Calculations on the reaction In(CH3)2* + H* → InCH3* + CH4(g) (elimination from an adsorbed fragment; the group's CH3 leaves with the other site's H) at two bonded surface atoms (In-H and N-In(CH3)2) on otherwise unpassivated InN(10-10) surface (1.61 nm² cell) with r2SCAN+rVV10 (remark: the surface rearranged as it relaxed) yield a R(C-H) in the transition-state geometry, new bond of 1.51 Å, a R(In-C) in the transition-state geometry, bond broken of 2.39 Å, a R(In-H) in the transition-state geometry, bond broken of 1.99 Å and a lower-bound estimate of the transition structure's imaginary frequency of 1280 cm⁻¹.

Calculations on the reaction C2H5* + H* → C2H6(g) (recombinative desorption) at the two atoms of one dimer (Ga-C2H5 and As-H) on otherwise clean GaAs(001)-c(4×4)α (the dimer is the middle one of its block, 1.28 nm² cell) with r2SCAN+rVV10 (remark: the surface rearranged as it relaxed) yield a R(C-H) in the transition-state geometry, new bond of 1.56 Å, a R(Ga-C) in the transition-state geometry, bond broken of 2.16 Å, a R(As-H) in the transition-state geometry, bond broken of 1.89 Å and a lower-bound estimate of the transition structure's imaginary frequency of 1209 cm⁻¹.

Calculations on the reaction CH3* + H* → CH4(g) (recombinative desorption) at two bonded surface atoms (Ga-CH3 and N-H) on otherwise clean GaN(10-10) containing one Sc in the nearest equivalent top site not bonded to the site (1.32 nm² cell) with r2SCAN+rVV10 yield a R(C-H) in the transition-state geometry, new bond of 1.38 Å, a R(Ga-C) in the transition-state geometry, bond broken of 2.26 Å, a R(N-H) in the transition-state geometry, bond broken of 1.44 Å and a lower-bound estimate of the transition structure's imaginary frequency of 1525 cm⁻¹.

With r2SCAN+rVV10, we obtain for the reaction SiH2CH3* + H* → SiH2* + CH4(g) (elimination from an adsorbed fragment; the group's CH3 leaves with the other site's H) at two neighbouring rebonded atoms at a step's foot (Si-SiH2CH3 and Si-H) on otherwise H-covered Si(001)-2×1 with rebonded SB steps (4.73 nm² cell) a R(C-H) in the transition-state geometry, new bond of 1.20 Å, a R(Si-C) in the transition-state geometry, bond broken of 2.18 Å, a R(Si-H) in the transition-state geometry, bond broken of 2.26 Å and a lower-bound estimate of the transition structure's imaginary frequency of 263 cm⁻¹.